the aqueous cleavage of the Si-Si bond of SiF3-SiH3 (a cluster model of silicon) by HF2⁻ (3 further explicit waters, etchant at 1 mol/L, associative path) was studied in PBE0-D3(BJ)/SMD//B3LYP-D4 (remark: this method missed its lab check; the change with temperature is unreliable), where its log10 of the Eyring rate constant per bond (s⁻¹) at 80 °C and 1 M etchant equals 3.3.

Within harmonic transition-state theory on rev-vdW-DF2, the reaction Si2H6* → SiH3SiH2* + H* on Si-terminated CoSi2(111) precovered with 5.4 SiCl per nm² (1.12 nm² cell) (remark: this method missed its lab check on clean surfaces' barriers) is found to have a log10 of the rate constant of the forward reaction in s⁻¹ at 200 °C of 5.2, a log10 of the rate constant of the forward reaction in s⁻¹ at 300 °C of 6.3, a log10 of the rate constant of the forward reaction in s⁻¹ at 400 °C of 7.1, a log10(k_rev/s⁻¹) at 300 °C, per site at unit coverages of 1.8 and a log10(reaction probability per collision from the gas) at 300 °C, site blocking by the layer ignored of -4.9.

Within LAK on r2SCAN geometries, a Zn atom (neighbours O at 1.90, 1.96 and 2.02 Å; nearest metal In at 3.03 Å; 1.89 Å from the defect) at an O vacancy (charge +1; the missing O was bonded to 2 In and 2 Zn; nearest metals Zn at 1.9 Å, In at 2.1 Å, In at 2.4 Å, Ga at 3.0 Å and Zn at 3.4 Å) in InGaZnO4 (amorphous) (remark: not checked against measurements; a learned potential made the glass; it may ionize in a larger cell; the isotropic part lacks core polarization; this form is never the stable one in HSE06) is found to have an a_iso(⁶⁷Zn) of 195 MHz, a ⁶⁷Zn HFC tensor principal value of least magnitude of 185 MHz, an intermediate-magnitude principal value of the ⁶⁷Zn hyperfine tensor of 187 MHz and a largest-magnitude principal value of the ⁶⁷Zn hyperfine tensor of 212 MHz.

Within HSE, interstitial H near the interface of amorphous HfO2 on amorphous SiO2 (4.0 Å into the amorphous SiO2 from interface 2, bonded to 1 O at charge +1, bonded to 1 Si at charge -1) (remark: one site in one model; its depth differs with its charge) is found to have a M_tot (spin) for charge state -1 of 0.00 μ_B, a H–Si bond length, the shortest bond of the H atom, in charge state -1 of 1.461 angstrom and a Q(H) from IAO analysis, charge state -1 of -0.18 e.

Within r2SCAN+rVV10, a surface Ni atom (bonded to 6 Al and 4 Ni, and to I of the adsorbate; 0.1 Å below the adsorbate-free surface's top heavy atom; one of 2 alike) beside reacted HI (split into I (on Al and Ni) and H (on Ni)) on bare NiAl(110) (coverage 1.08 per nm²) (remark: other products may be lower) is found to have a d_min(Ni–Al) of 2.40 angstrom, a d_max(Ni–Al) of 2.54 angstrom, a shortest Ni-Ni bond distance of 2.79 angstrom, a longest Ni-Ni bond distance of 2.90 angstrom and a distance from surface Ni to the bonded I atom of the adsorbate of 2.66 angstrom.

Within rev-vdW-DF2, loss of a C atom from CH3C(C)O* to the Ni(111) surface, leaving CH3CO* + C* (remark: not checked against measurements) is found to have a Δ_rE for separately adsorbed species of 0.48 eV.

Within r2SCAN+rVV10, the reaction PH3(g) + H* → PH2* + H2(g) (exchange with a surface group; the two bonds swap partners) at a surface Si atom on H-terminated Si(001)-(2×1) with a subsurface C neighbour (one atom, just below the reaction site) (2.36 nm² cell) (remark: not checked against measurements) is found to have an energy barrier measured from the adsorbed state of 2.03 eV, a transition-state energy relative to the separated reactants of 1.82 eV, an E_a,rev (from adsorbed products) of 2.08 eV and an overall kinetic barrier for reaction and desorption (largest cumulative climb between any state and a later one) of 2.03 eV.

wurtzite GaN with Be on 8.33% of the cation sites and Ge on 8.33% of the cation sites (stress-free, one quasi-random Ga40Be4Ge4N48 cell) was studied in LDA (remark: not checked against measurements), where its clamped static relative permittivity perpendicular to the c axis equals 9.91 and its c-axis static dielectric constant, strain-clamped equals 11.09.